First-principles data

According to r²SCAN+rVV10, a Cl atom (bonded to Si of the surface) of reacted ClF3 (split into Cl (on Si) and 3 × F (on Si)) on Si(100)-(2×1), with one H on each dimer atom (coverage 0.85 per nm²) (remark: other products may be lower) has a chlorine–silicon bond distance to the surface of 2.06 Å and a perpendicular height above the outermost heavy atom of the adsorbate-free substrate of 1.8 Å.
At the r²SCAN+rVV10 level, a Cl atom (bonded to Si) of intact adsorbed SiHCl3 on NiSi(010) (clean surface, Pnma indexing, b = shortest axis) (coverage 0.89 per nm²) (remark: the thin slab distorts; the surface is metastable, as it has a lower form; at best metastable, as a reacted form is lower) shows a d(Cl–Si) of 2.06 Å and a perpendicular height above the outermost heavy atom of the adsorbate-free substrate of 4.0 Å.
At the r²SCAN+rVV10 level, a Cl atom (bonded to Si of the surface; one of 3 alike) of reacted AlCl3 (split into Al (on N) and 3 × Cl (on Si)) on bare β-Si3N4(0001) (coverage 0.67 per nm²) (remark: the surface is metastable, as it has a lower form; other products may be lower) shows a chlorine–silicon bond distance to the surface of 2.08 Å and a perpendicular height above the outermost heavy atom of the adsorbate-free substrate of 1.6 Å.
According to r²SCAN+rVV10, a Cl atom (bonded to Si; accepting 2 H bonds from O; one of 2 alike) of intact adsorbed Si2Cl6 on amorphous InGaZnO4 surface with OH at an areal density of 6.9 nm⁻² (coverage 0.86 per nm²) (remark: one small patch, and a learned potential made the glass; the surface is metastable, as it has a lower form; at best metastable, as a reacted form is lower; a bond of the surface opens) has a d(Cl–Si) of 2.22 Å, a closest H···acceptor contact distance in hydrogen bonds received from O–H groups of 2.30 Å and a perpendicular height above the outermost heavy atom of the adsorbate-free substrate of 0.9 Å.